Simulation summary

We ran PBEsol ΔSCF on r2SCAN+rVV10 geometries on a surface Hf atom (bonded to 5 O, and to Cl of the adsorbate; 0.9 Å below the adsorbate-free surface's top heavy atom; Hf-O 1.97 to 2.45 Å, Hf-adsorbate Cl 2.76 Å; one of 2 alike) beside reacted Si2Cl6 (split into Cl4Si2 (on O) and 2 × Cl (on Hf)) on bare monoclinic HfO2(001) (coverage 0.95 per nm²) (remark: its lab check passed, but had no case like this; the surface is metastable, as it has a lower form; its calibration, in a metal, may not carry over; other products may be lower; less sure for a transition metal in a compound) and found that its Hf 4f7/2 binding energy (referenced to the vacuum level of the adsorbate-free surface, calibrated to one measured line) is 21.49 eV.